{"formula": "YPtSi", "sg": "P-6m2, #187", "xc": "DFT-r2SCAN", "crystal density [g cm⁻³]": 8.66, "cohesive energy Ec [eV per atom]": 6.07, "total density of states (TDOS) at EF [per eV per atom]": 0.68}
{"formula": "ScVO4", "sg": "P2/c", "xc": "DFT-r2SCAN", "crystal density [g cm⁻³]": 4.34, "cohesive energy Ec [eV per atom]": 6.43, "expt.": "ScVO4 (I41/amd): density = 3600 kg/m³, or 3.6 g/cm³"}
{"formula": "ReAlGe", "sg": "P4/nmm", "xc": "DFT-r2SCAN", "crystal density [g cm⁻³]": 11.04, "signed distance to the hull of all other phases (positive above) [meV atom⁻¹]": 32, "cohesive energy Ec [eV per atom]": 5.23}
{"formula": "K2NaSbS3", "sg": "Cc, #9", "xc": "DFT-r2SCAN", "crystal density [g cm⁻³]": 2.71, "signed distance to the hull of all other phases (positive above) [meV atom⁻¹]": 27, "cohesive energy Ec [eV per atom]": 3.13}
{"formula": "MoCr", "sg": "Pm-3m", "xc": "DFT-PBE", "crystal density [g cm⁻³]": 8.95, "cohesive energy Ec [eV per atom]": 5.15, "total density of states (TDOS) at EF [per eV per atom]": 0.66}
{"formula": "VO", "sg": "C2/m", "xc": "DFT-r2SCAN", "crystal density [g cm⁻³]": 5.71, "cohesive energy Ec [eV per atom]": 5.97, "expt.": "VO (Fm-3m): density = 5.76 g/cm³ (288 to 298 K), cohesive energy = 1195 kJ/mol (heats of formation)"}
{"formula": "Ba2CoTi2O7", "sg": "P-421m, #113", "xc": "r²SCAN+U", "crystal density [g cm⁻³]": 4.39, "signed distance to the hull of all other phases (positive above) [meV atom⁻¹]": 61}
{"formula": "NaTlTe2", "sg": "I-42d, #122", "xc": "r²SCAN+rVV10", "crystal density [g cm⁻³]": 5.17, "signed distance to the hull of all other phases (positive above) [meV atom⁻¹]": 103, "cohesive energy Ec [eV per atom]": 2.59}
{"formula": "Ti5AgSb3", "sg": "P63/mcm, #193", "xc": "DFT-PBEsol", "crystal density [g cm⁻³]": 7.41, "total density of states (TDOS) at EF [per eV per atom]": 0.61}
{"formula": "MnVOF5", "sg": "P1, #1", "xc": "r²SCAN+U", "crystal density [g cm⁻³]": 3.68}
{"formula": "CaRuSi", "sg": "P4/nmm", "xc": "DFT-r2SCAN", "crystal density [g cm⁻³]": 4.68, "cohesive energy Ec [eV per atom]": 5.07, "total density of states (TDOS) at EF [per eV per atom]": 0.32}
{"formula": "Ti3MnC3N", "sg": "Pm-3m, #221", "xc": "DFT-r2SCAN", "crystal density [g cm⁻³]": 5.33, "signed distance to the hull of all other phases (positive above) [meV atom⁻¹]": 99, "cohesive energy Ec [eV per atom]": 6.54, "total density of states (TDOS) at EF [per eV per atom]": 0.25}